{"compound": "Se₂V", "space_group": "Pnnm", "method": "hybrid DFT (HSE06)", "computed smallest valence-to-conduction band separation at the same k-point [eV]": 1.64}